Simulation summary

formula	system	method	remark	initial-state Si 2p binding-energy shift caused by the defect (mean over 2 atoms 3.6 Å from the defect's centre, the lower in value of 2 sorts there) [eV]	initial-state Si 2p binding-energy shift caused by the defect (one atom 3.6 Å from the defect's centre, the higher in value of 2 sorts there) [eV]	initial-state Si 2p binding-energy shift caused by the defect (mean over 2 atoms 3.8 Å from the defect's centre, the 3rd highest in value of 3 sorts there) [eV]	initial-state Si 2p binding-energy shift caused by the defect (one atom 3.8 Å from the defect's centre, the 2nd highest in value of 3 sorts there) [eV]	initial-state Si 2p binding-energy shift caused by the defect (mean over 2 atoms 3.8 Å from the defect's centre, the highest in value of 3 sorts there) [eV]	initial-state Si 2p binding-energy shift caused by the defect (one atom 3.9 Å from the defect's centre) [eV]
SiO2 on (001)-oriented Si with 1.5% compressive biaxial strain applied	Si vacancy (charge -1; spin moment 1 μB; 7.7 Å into the Si from the interface; nearest its centre are Si at 1.2 Å, Si at 2.1 Å and Si at 2.1 Å) in a stack	PBEsol on HSE06 geometries	atoms' shifts narrowly missed their lab check; one small model of the interface	-0.16	-0.09	-0.39	-0.35	-0.29	-0.43